Computed values

## monoclinic C7H11NO4 (P2_1), at 1 GPa
r2SCAN+rVV10 results
remark: doubtful
electron effective mass: 3.61 mₑ